Computed values

formula  space group  functional  result
FeOF  Pmc21  r2SCAN+U shifted to the HSE06 gap  na(589 nm) 2.14; refractive index nb at 589 nm 2.03; index of refraction along c at a wavelength of 589 nm 2.03
Zr3YF15  C2/c  r2SCAN shifted to the HSE06 gap  refractive index n for 589 nm light polarised at 30° to the c axis 1.55; refractive index nb at 589 nm 1.56; index of refraction at 589 nm along a principal axis tilted 46° from a 1.57
POCl3  Pnma  r2SCAN+rVV10 shifted to the HSE06 gap  na(589 nm) 1.68; refractive index nb at 589 nm 1.74; index of refraction along c at a wavelength of 589 nm 1.72
SnSrCl4  I-4m2  r2SCAN+rVV10 shifted to the HSE06 gap  RI at 589 nm (polarization ⊥ c) 2.15; index of refraction along c at a wavelength of 589 nm 1.88
Pb2K2RbF7  C2/m  r2SCAN shifted to the HSE06 gap  refractive index nb at 589 nm 1.60; index of refraction at 589 nm along a principal axis tilted 3° from a 1.60; index of refraction at 589 nm almost perpendicular to the ab-plane 1.61
Cr2Cs3O8H  C2/c  r2SCAN shifted to the HSE06 gap  refractive index at 589 nm nearly normal to the bc plane 1.83; refractive index n for 589 nm light polarised at 8° to the c axis 1.91; refractive index nb at 589 nm 1.93
C11H8AgN5O3  P-1  r2SCAN+rVV10 shifted to the HSE06 gap  index of refraction at 589 nm along a principal axis tilted 43° from a 1.65; refractive index at 589 nm for light polarized at 40° to b 1.99; refractive index n for 589 nm light polarised at 42° to the c axis 2.11
VInTl2Br6  P-1  r2SCAN+U+rVV10 shifted to the HSE06 gap  refractive index at 589 nm for light polarized at 49° to b 1.91; index of refraction at 589 nm along a principal axis tilted 14° from a 2.06; refractive index n for 589 nm light polarised at 46° to the c axis 2.37
Sc3RbO5  Pnma  r2SCAN shifted to the HSE06 gap  na(589 nm) 1.87; refractive index nb at 589 nm 1.96; index of refraction along c at a wavelength of 589 nm 1.92
BiSeI  P21/m  r2SCAN+rVV10 shifted to the HSE06 gap  refractive index n for 589 nm light polarised at 16° to the c axis 3.30; index of refraction at 589 nm along a principal axis tilted 14° from a 3.61; refractive index nb at 589 nm 3.66
Pb3O2Br2  Pnma  r2SCAN+rVV10 shifted to the HSE06 gap  na(589 nm) 2.42; refractive index nb at 589 nm 2.36; index of refraction along c at a wavelength of 589 nm 2.39
LiBiB2O6  R-3  r2SCAN shifted to the HSE06 gap  RI at 589 nm (polarization ⊥ c) 2.15; index of refraction along c at a wavelength of 589 nm 1.90